First-principles data

[PBEsol on HSE06 geometries] AlN, Ga atom occupying an Al lattice site neighboring an Al vacancy, charge -1, spin 1, about C1 symmetry, nucleus: Al with 4 N at 1.86 to 1.89 Å, 1.89 Å from the atom with the most spin: quadrupole coupling constant C_Q(²⁷Al) = 3.61 MHz, spin density integrated over the atom's Voronoi cell = 0.005 electrons
[r2SCAN ΔSCF on r2SCAN+rVV10 geometries] clean Mo(110) surface, O atom (bonded to C and Ti, and to Mo of the surface; one of 4 alike) of intact adsorbed Ti(OMe)4, surface coverage 0.89 nm⁻² (remark: not checked against measurements): core-level O 1s binding-energy shift (relative to O bonded to C and Ti in gaseous Ti(OMe)4, after adding the adsorbate-free surface's work function) = -0.72 eV, initial-state part of the O 1s shift (relative to O bonded to C and Ti in gaseous Ti(OMe)4, after adding the adsorbate-free surface's work function) = 1.66 eV, final-state (screening) part of the O 1s shift (relative to O bonded to C and Ti in gaseous Ti(OMe)4, after adding the adsorbate-free surface's work function) = -2.38 eV
[harmonic transition-state theory on r2SCAN+rVV10//rev-vdW-DF2] the reaction cyclo[C(CH3)(SiH3)CHCHCHCH]* → (MeCp)* + SiH3* on Si-terminated HfSi(210) (axes b < c < a) (remark: the same calculation in rev-vdW-DF2 missed its lab check on barriers): log10 of the forward rate coefficient in s⁻¹ at 200 °C = 9.5, log10 of the forward rate coefficient in s⁻¹ at 300 °C = 10.2, log10 of the forward rate coefficient in s⁻¹ at 400 °C = 10.6, log10 of the reverse rate coefficient in s⁻¹ per surface site at 300 °C, for unit coverages of the reacting species = 3.0, log10 of the reaction probability per gas-surface collision at 300 °C = 0.0
[DFT-r2SCAN] Al on Ti's site in a stack of amorphous ZrO2 between TiN(001) electrodes with 5.2 more O per nm², in the electrode's outer plane at interface 1, at a site bonded to 5 N + 1 O, 8.6×10¹³ per cm² (remark: one site in one model; not checked against measurements): formation energy with E_F pinned to the electrode's Fermi level, against fcc Al and hcp Ti = 1.56 eV
[ωB97M-V with measured sublimation enthalpies] reaction Co(iPr-amd)2(g) + 7/18 (CH3)2NNH2(g) → Co(s) + 17/9 HiPr-amd(g) + 7/18 CH3NCH2(g) + 5/18 CH3CN(g) + 1/3 HCN(g), HiPr-amd: N,N'-diisopropylacetamidine, iPr-amd: N,N'-diisopropylacetamidinate (remark: this method missed its lab check): 298 K reaction enthalpy = -0.36 eV
[rev-vdW-DF2] the reaction Ni(iPr-amd)2(g) + 3/4 [AlH(CH3)2]2(g) → NiAl(s) + 1/2 Al(CH3)3(g) + 2 CH3CH(CH3)NC(CH3)NC(CH3)CH3(g) + H2(g) + 3/2 CH4(g), iPr-amd: N,N'-diisopropylacetamidinate (remark: this method missed its lab check, putting depositions too far uphill): ZPE-uncorrected reaction energy (electronic energies only) = -1.04 eV, ΔG_rxn (200 °C, each gas at 1 bar) = -3.66 eV, ΔG_rxn (300 °C, each gas at 1 bar) = -4.15 eV, ΔG_rxn (400 °C, each gas at 1 bar) = -4.63 eV
[DFT-PBEsol] amorphous SiO2 surface with 4.1 OH groups per nm², band of the C-C stretch of CH3 bonded to C (mixed with the N-C stretch of CH3 bonded to N; the higher in wavenumber of 2 such; one mode per cell) at the reacting site before the step (O)2Hf(NEtMe)2* + H2O → (O)2Hf(NEtMe)(OH)* + HNEtMe (earlier: Hf(NEtMe)4 binds at O-H and loses NEtMe as HNEtMe, then the grafted group loses NEtMe as HNEtMe to another O-H), computational cell 1.5 nm² in area (remark: such values missed their lab check in r2SCAN+rVV10; one small patch, and a learned potential made the glass): vibrational frequency in the harmonic approximation = 1031 cm⁻¹
[one-shot HSE06 on r2SCAN+rVV10 orbitals and geometries] antipolar o-HfO2 (010) film (Pbca, freestanding, 6 cation layers thick), hkl in the 10.0 × 5.2 × 5.0 Å cell setting, 2 HF/50 Å² adsorbed on each face (remark: not checked against measurements; the bare film is only metastable): ΔE_ads per HF vs. the bare slab (exothermic if negative) = -2.560 eV